The reaction O-H* + HfCl4 → O-HfCl3* + HCl at a full inhibitor layer of benzoic acid (bound by PhCOOH + OH* → C7H5O2* + H2O; 3.4 per nm²), less one molecule per cell, on amorphous SiO$_2$ surface with an OH density of 4.1 nm⁻² (1.45 nm² surface unit cell, gas-phase pressure of 10 Pa) was studied in transition-state theory on rev-vdW-DF2//r2SCAN+rVV10 (remark: not checked against measurements; one patch of a glass that a learned potential made; the slab has a lower form; with estimated vibrations), where its Arrhenius activation energy at 250 °C, relative to the adsorbed state equals 1.13 eV, its log10 of the rate constant from the adsorbed state in s⁻¹ at 250 °C equals 2.2, its log10 of the rate constant of the reverse reaction in s⁻¹ at 250 °C equals 12.3 and its log10 of the reactive sticking probability at 250 °C equals -3.3.
HfCl4 adsorbed on a full inhibitor layer of methanesulfonic acid (bound by MeSO3H → CH3SO3* + ½ H2; 6.1 per nm²), less one molecule per cell, on bare W(110) (1.48 nm² cell) was studied in transition-state theory on r2SCAN+rVV10 (remark: not checked against measurements; with estimated vibrations), where its log10 of the desorption prefactor of the molecularly adsorbed species in s⁻¹ at 250 °C equals 18.3.
Bis(N,N'-diisopropylacetamidinato)cobalt adsorbed on pristine (100) surface of TiN (1.78 nm² periodic slab model) was studied in transition-state theory on r2SCAN+rVV10 (remark: not checked against measurements; the adsorbed molecule has a nearly broken bond), where its Arrhenius E$_{des}$ for intact molecular desorption at 250 °C equals 2.91 eV, its log10 of the desorption prefactor of the molecularly adsorbed species in s⁻¹ at 250 °C equals 23.5, its lg(k$_{des}$/s⁻¹), molecular desorption, T = 150 °C equals -11.2, its lg(k$_{des}$/s⁻¹), molecular desorption, T = 250 °C equals -4.5, its lg(k$_{des}$/s⁻¹), molecular desorption, T = 350 °C equals 0.0 and its lg(k$_{des}$/s⁻¹), molecular desorption, T = 450 °C equals 3.2.
Within transition-state theory on optB88-vdW//r2SCAN+rVV10, the reaction Ru(tmm)(CO)3 → C7H5O3Ru* + H* (by C-H scission; Ru(tmm)(CO)3 = tricarbonyl(trimethylenemethane)ruthenium) at a full inhibitor layer of p-toluidine (bound by toluidine → C7H8N* + ½ H2; 1.9 per nm²) on clean (0001) surface of ruthenium (1.57 nm² surface unit cell, gas-phase pressure of 10 Pa) (remark: not checked against measurements; no path to this product was searched; the inhibitors move aside, over an unknown barrier; with estimated vibrations) is found to have a log10 of the net rate per site in s⁻¹ at 150 °C, ignoring competing reactions of -12.0, a log10 of the net rate per site in s⁻¹ at 250 °C, ignoring competing reactions of -9.9 and a log10 of the net rate per site in s⁻¹ at 350 °C, ignoring competing reactions of -8.5.
Tricarbonyl(trimethylenemethane)ruthenium adsorbed on a full inhibitor layer of 1-hexene (bound by BuCHCH2 → C6H11* + ½ H2; 2.7 per nm²) on clean (111) surface of copper (1.48 nm² periodic slab model) was studied in transition-state theory on rev-vdW-DF2//r2SCAN+rVV10 (remark: not checked against measurements; with estimated vibrations), where its Arrhenius E$_{des}$ for intact molecular desorption at 250 °C equals 0.52 eV, its lg(k$_{des}$/s⁻¹), molecular desorption, T = 150 °C equals 11.3 and its lg(k$_{des}$/s⁻¹), molecular desorption, T = 250 °C equals 12.5.
HfCl4 adsorbed on aminated monoclinic HfO2(001), with 3.8 bridging NH2 and 3.8 bridging OH per nm² (1.06 nm² cell) was studied in transition-state theory on optB88-vdW//r2SCAN+rVV10 (remark: not checked against measurements; the slab has a lower form), where its Arrhenius E$_{des}$ for intact molecular desorption at 250 °C equals 2.05 eV, its lg(k$_{des}$/s⁻¹), molecular desorption, T = 150 °C equals -7.0, its lg(k$_{des}$/s⁻¹), molecular desorption, T = 250 °C equals -2.3, its lg(k$_{des}$/s⁻¹), molecular desorption, T = 350 °C equals 0.8 and its lg(k$_{des}$/s⁻¹), molecular desorption, T = 450 °C equals 3.1.
(cyclopentadienyl)tris(dimethylamido)hafnium adsorbed on Cl/NH-terminated β-Si$_3$N$_4$(0001) (6.0 Cl nm⁻², 6.0 NH nm⁻²) (1.50 nm² periodic slab model) was studied in ωB97M-V//r2SCAN+rVV10 (remark: not checked against measurements), where its molecular ΔE$_{ads}$ (negative for binding) equals -0.73 eV.
Within transition-state theory on r2SCAN+rVV10, the reaction Si-H* + Ru(EtCp)2 → Si-Ru(EtCp)* + EtCpH (Ru(EtCp)2 = bis(ethylcyclopentadienyl)ruthenium) on dimerized (100) face of Si$_{0.5}$Ge$_{0.5}$ (2×1 reconstruction, every dimer atom singly H-terminated) (1.22 nm² surface unit cell, gas-phase pressure of 10 Pa) (remark: this method missed its lab check on sticking probabilities; a lower path may exist; one random arrangement of the alloy; with estimated vibrations) is found to have a log10(A / s⁻¹) for the reaction from the adsorbed state at 250 °C of 12.7 and a log10 of the rate constant from the adsorbed state in s⁻¹ at 250 °C of -3.0.
Trichloro(cyclopentadienyl)hafnium adsorbed on disordered RuO$_2$ layer on Ru(0001), with 3.8 OH per nm² (a model of ruthenium's native oxide) (1.57 nm² surface unit cell, gas-phase pressure of 10 Pa) was studied in transition-state theory on optB88-vdW//r2SCAN+rVV10 (remark: not checked against measurements; a structure isn't fully relaxed; includes a change of the surface's moments; its electronic state is in doubt; one patch of a glass that a learned potential made), where its base-10 logarithm of the equilibrium fractional coverage of the intact adsorbate at 250 °C, without reactions equals 0.0.
Bis(acetylacetonato)dioxomolybdenum adsorbed on 2×1-reconstructed Si(100) with both atoms of each dimer terminated by one H apiece (2.36 nm² periodic slab model) was studied in r2SCAN+rVV10 (remark: not checked against measurements), where its molecular ΔE$_{ads}$ (negative for binding) equals -0.78 eV.
Within transition-state theory on optB88-vdW//r2SCAN+rVV10, the reaction [C4H9O3P]H* + MoF6 → [C4H9O3P]MoF5* + HF at a full inhibitor layer of butylphosphonic acid (bound by BuPO3H2 → PC4H10O3* + ½ H2; 5.9 per nm²), less one molecule per cell, on bare Mo(110) (1.54 nm² cell, gas at 10 Pa) (remark: not checked against measurements; each molecule is taken to wait as the bound ion; from a constrained structure, not a true saddle; the reference layer relaxed to a lower form; the top may be a constrained point on the way into the layer; with estimated vibrations) is found to have a log10 of the reactive sticking probability at 400 °C of -1.6.